First-principles data

BiMg2SbO6 (R3) by r2SCAN => elastic constant (C11) 252 GPa, elastic constant (C12) 107 GPa, elastic constant (C13) 81.3 GPa, elastic constant (C33) 193 GPa, elastic constant (C44) 69.0 GPa, elastic constant (C14) 5.4 GPa
barium silver fluoride (BaAg2F8) (I-4) by r2SCAN => elastic constant (C11) 38.8 GPa, elastic constant (C12) 26.8 GPa, elastic constant (C13) 21.0 GPa, elastic constant (C33) 35.0 GPa, elastic constant (C44) 9.2 GPa, elastic constant (C66) 11.9 GPa
HgGeSe (P3m1) by r2SCAN+rVV10 and r2SCAN => elastic constant (C11) 54.4 GPa, elastic constant (C12) 16.2 GPa, elastic constant (C13) 16.9 GPa, elastic constant (C33) 20.9 GPa, elastic constant (C44) 2.2 GPa, elastic constant (C14) -3.5 GPa
ZnSiAsP (Cc) by r2SCAN => elastic constant (C11) 164 GPa, elastic constant (C12) 29.2 GPa, elastic constant (C13) 62.1 GPa, elastic constant (C22) 164 GPa, elastic constant (C23) 62.2 GPa, elastic constant (C33) 133 GPa
gold niobium telluride (Au3NbTe4) (P-43m) by r2SCAN+rVV10 and r2SCAN => elastic constant (C11) 61.2 GPa, elastic constant (C12) 19.7 GPa, elastic constant (C44) 17.1 GPa
Ag2CdSiSe2S2 (C2) by r2SCAN => elastic constant (C46) -1.7 GPa
Ag2Al2Se3S (C2) by r2SCAN => elastic constant (C44) 25.0 GPa, elastic constant (C55) 14.4 GPa, elastic constant (C66) 26.5 GPa, elastic constant (C15) -8.8 GPa, elastic constant (C25) -0.2 GPa, elastic constant (C35) -0.4 GPa
tantalum vanadium oxide (Ta9VO25) (I-4) by r2SCAN => elastic constant (C16) -67.2 GPa
monoclinic Cu2GeS3 (Cc) by r2SCAN => elastic constant (C46) -12.2 GPa
barium gold tin sulfide (BaAu2SnS4) (C222_1) by r2SCAN+rVV10 and r2SCAN => elastic constant (C44) 11.6 GPa, elastic constant (C55) 22.9 GPa, elastic constant (C66) 17.0 GPa
Ca5TiN4F2 (Amm2) by r2SCAN => elastic constant (C44) 19.0 GPa, elastic constant (C55) 23.5 GPa, elastic constant (C66) 31.5 GPa
tantalum iridium selenide (TaIrSe4) (Cm) by r2SCAN+rVV10 and r2SCAN => elastic constant (C46) -10.4 GPa
hafnium tin telluride (HfSnTe4) (Cmc2_1) by r2SCAN+rVV10 and r2SCAN => elastic constant (C44) 13.2 GPa, elastic constant (C55) 20.1 GPa, elastic constant (C66) 15.4 GPa
calcium vanadium oxide (CaV4O10) (Pmm2) by r2SCAN+U and HSE06 => elastic constant (C11) 201 GPa, elastic constant (C12) 96.4 GPa, elastic constant (C13) 31.5 GPa, elastic constant (C22) 172 GPa, elastic constant (C23) 26.9 GPa, elastic constant (C33) 43.2 GPa
tin vanadium oxide (SnV4O12) (C2) by r2SCAN => elastic constant (C44) 16.8 GPa, elastic constant (C55) 20.2 GPa, elastic constant (C66) 37.9 GPa, elastic constant (C15) -7.6 GPa, elastic constant (C25) 0.3 GPa, elastic constant (C35) -3.2 GPa
silver chromium titanium sulfide (AgCrTiS4) (Cm) by r2SCAN and PBEsol+U => elastic constant (C46) -10.8 GPa
Na5Er4Si4O16F (I-4) by r2SCAN => elastic constant (C11) 196 GPa, elastic constant (C12) 89.3 GPa, elastic constant (C13) 76.8 GPa, elastic constant (C33) 235 GPa, elastic constant (C44) 57.7 GPa, elastic constant (C66) 53.3 GPa
strontium calcium tin oxide (SrCaSn2O6) (Pmc2_1) by r2SCAN => elastic constant (C11) 281 GPa, elastic constant (C12) 107 GPa, elastic constant (C13) 102 GPa, elastic constant (C22) 265 GPa, elastic constant (C23) 116 GPa, elastic constant (C33) 276 GPa
potassium hydrogen cyanamide (P2_12_12_1) by r2SCAN+rVV10 and r2SCAN => elastic constant (C44) 1.1 GPa, elastic constant (C55) 7.2 GPa, elastic constant (C66) 6.1 GPa
bismuth scandium indium oxide (BiScIn2O6) (R3) by r2SCAN => elastic constant (C15) 7.3 GPa
lithium chloride (P6_3mc) by r2SCAN => elastic constant (C11) 38.9 GPa, elastic constant (C12) 21.5 GPa, elastic constant (C13) 19.2 GPa, elastic constant (C33) 39.3 GPa, elastic constant (C44) 9.2 GPa
zirconium tin telluride (ZrSnTe4) (Cmc2_1) by r2SCAN+rVV10 and r2SCAN => elastic constant (C44) 12.8 GPa, elastic constant (C55) 18.9 GPa, elastic constant (C66) 14.9 GPa
MnFe(PO4)2 (Pmn2_1) by r2SCAN+U and HSE06 => elastic constant (C11) 164 GPa, elastic constant (C12) -8.8 GPa, elastic constant (C13) -1.2 GPa, elastic constant (C22) 148 GPa, elastic constant (C23) 36.7 GPa, elastic constant (C33) 118 GPa
lutetium yttrium oxide (LuY7O12) (I2_12_12_1) by r2SCAN => elastic constant (C11) 225 GPa, elastic constant (C12) 114 GPa, elastic constant (C13) 114 GPa, elastic constant (C22) 226 GPa, elastic constant (C23) 114 GPa, elastic constant (C33) 226 GPa
bismuth nickel iron oxide (BiNi2FeO6) (R3) by r2SCAN+U and HSE06 => elastic constant (C11) 300 GPa, elastic constant (C12) 139 GPa, elastic constant (C13) 124 GPa, elastic constant (C33) 253 GPa, elastic constant (C44) 83.9 GPa, elastic constant (C14) -0.5 GPa
CsGdSiS4 (P212121) by r2SCAN+rVV10 and HSE06 => elastic constant (C11) 52.3 GPa, elastic constant (C12) 15.6 GPa, elastic constant (C13) 11.6 GPa, elastic constant (C22) 70.0 GPa, elastic constant (C23) 11.6 GPa, elastic constant (C33) 50.1 GPa
lutetium indium oxide (LuInO3) (P6_3cm) by r2SCAN => elastic constant (C11) 237 GPa, elastic constant (C12) 130 GPa, elastic constant (C13) 120 GPa, elastic constant (C33) 289 GPa, elastic constant (C44) 73.1 GPa
ordered Mg0.75Cd0.25Te (P-43m) by r2SCAN+rVV10 and r2SCAN => elastic constant (C11) 50.0 GPa, elastic constant (C12) 34.5 GPa, elastic constant (C44) 18.8 GPa
Cu(NO3)2 (Pmn21) by r2SCAN and HSE06 => elastic constant (C11) 67.4 GPa, elastic constant (C12) 10.6 GPa, elastic constant (C13) -6.1 GPa, elastic constant (C22) 30.5 GPa, elastic constant (C23) 11.4 GPa, elastic constant (C33) 27.9 GPa
Ga2TeSe2 (Cc) by r2SCAN+rVV10 and r2SCAN => elastic constant (C11) 59.0 GPa, elastic constant (C12) 16.6 GPa, elastic constant (C13) 14.2 GPa, elastic constant (C22) 46.0 GPa, elastic constant (C23) 20.6 GPa, elastic constant (C33) 88.9 GPa
mercury indium selenide (I-4) by r2SCAN+rVV10 and r2SCAN => elastic constant (C11) 44.8 GPa, elastic constant (C12) 26.5 GPa, elastic constant (C13) 28.8 GPa, elastic constant (C33) 47.3 GPa, elastic constant (C44) 23.5 GPa, elastic constant (C66) 22.9 GPa
melilite-type strontium magnesium disilicate by r2SCAN => elastic constant (C11) 162 GPa, elastic constant (C12) 72.5 GPa, elastic constant (C13) 59.2 GPa, elastic constant (C33) 151 GPa, elastic constant (C44) 43.7 GPa, elastic constant (C66) 59.1 GPa